Calculated properties

- H-covered Ge(001)-2×1, with one B atom as the first atom's partner in its dimer, reaction H* + H* → H2(g) (recombinative desorption) at neighbouring atoms of two dimers in one row (Ge-H and Ge-H), no H on B, 2.56 nm² cell: HSE06-D3(BJ)//r²SCAN+rVV10 with a ωB97M-V cluster correction (remark: not checked against measurements) net reaction energy to the desorbed, separated products 1.79 eV, reaction energy to the adsorbed products, before desorption 1.73 eV, ΔE_des of the gaseous product 0.06 eV
- AlN(0001), with NH2 on three in four of the top Al atoms and NH3 on the rest, carrying the product of N-H* + RuO4 → N-RuO3(OH)*, reaction RuO3(OH)* + H2 → (RuO3(OH)·H2)* (with its H-H bond parted), 1.00 nm² surface unit cell: rev-vdW-DF2//r²SCAN+rVV10 (remark: not checked against measurements; a structure isn't fully relaxed; the polar slab has an unscreened field; the reference surface relaxed to a lower form; the surface rearranged as it relaxed) reaction energy from the separated reactants to the adsorbed products, with the surface annealed -2.03 eV
- amorphous SiO2 film surface with an areal OH density of 4.1/nm², reaction [C6H4N3]* + HfCl4 → Cl* + [C6H4N3]HfCl3 at a full inhibitor layer of benzotriazole (bound by benzotriazole + OH* → C6H4N3* + H2O; 2.1 per nm²), 1.45 nm² surface unit cell: optB88-vdW//r²SCAN+rVV10 (remark: not checked against measurements; one patch of a glass that a learned potential made; the slab has a lower form) energy of the adsorbed products relative to the separated reactants -0.18 eV, ΔE, separated reactants → separated products 0.76 eV
- (2×1)-reconstructed Si(100) surface with each dimer atom capped by a single H, etch step (*Si)2(*SiH)CH + H(g) → (*Si)2CH2 + *SiH• (H• breaking the C-Si dimer bond, from the C side; C in place of the reacting Si atom), 1.18 nm² supercell: HSE06-D3(BJ)//r²SCAN+rVV10 (remark: not checked against measurements) ΔE (separated reactants → product) -2.07 eV
- dissociation step *Mo(PF2)2(PF3)2 → *Mo(PF2)2(PF3) + *PF3 on the (110) facet of Mo: rev-vdW-DF2 (remark: this method puts whole depositions too far uphill; a ligand is bound by another atom than usual) reaction energy at infinite separation of the adsorbed species -0.49 eV
- clean (001) surface of C54-TiSi2, reaction HfCl4 → HfCl4* (between the inhibitors) at a full inhibitor layer of (dimethylamino)trimethylsilane (bound by SiMe3(NMe2) → SiC3H9* + C2H6N*; 1.3 per nm²), 1.57 nm² surface unit cell: optB88-vdW//r²SCAN+rVV10 (remark: not checked against measurements; the inhibitors move aside, over an unknown barrier; the slab has a lower form) energy of the adsorbed products relative to the separated reactants -2.13 eV
- amorphous WO3 with 4.1 OH per nm² (a model of tungsten's native oxide), reaction AcOH → OAc* + H* (by O-H scission; AcOH = acetic acid), 1.46 nm² cell: r²SCAN+rVV10 (remark: not checked against measurements; one patch of a glass that a learned potential made) energy of the adsorbed products relative to the separated reactants -0.91 eV
- H* transfer to an acac ligand of Ir(acac)2* giving Ir(acac)* + Hacac* on Ir(211), Hacac: acetylacetone (enol), acac: acetylacetonate: RPBE//rev-vdW-DF2 (remark: this method puts whole depositions too far uphill) reaction energy at infinite separation of the adsorbed species -0.12 eV
- bare copper(111), reaction Ru(tmm)(CO)3 → Ru(tmm)(CO)2* + CO* (Ru(tmm)(CO)3 = tricarbonyl(trimethylenemethane)ruthenium) at a full inhibitor layer of ethanethiol (bound by EtSH → C2H5S* + ½ H2; 6.1 per nm²), 1.48 nm² surface unit cell: optB88-vdW//r²SCAN+rVV10 (remark: not checked against measurements; a surface atom is drawn up, over an unknown barrier) energy of the adsorbed products relative to the separated reactants 1.09 eV
- the reaction CH2NH* → CH2N* + H* on Ru(0001): optB88-vdW//rev-vdW-DF2 (remark: not checked against measurements) reaction energy at infinite separation of the adsorbed species -0.59 eV
- HCl* → Cl* + H* on Al/Ir-terminated IrAl(110): r²SCAN+rVV10//rev-vdW-DF2 (remark: not checked against measurements) reaction energy at infinite separation of the adsorbed species -1.56 eV
- reaction Ta(N(CH3)2)2* → Ta(N(CH3)2)* + N(CH3)2* on N-terminated ε-TaN(10-11): RPBE//rev-vdW-DF2 (remark: this method puts whole depositions too far uphill) reaction energy at infinite separation of the adsorbed species -0.13 eV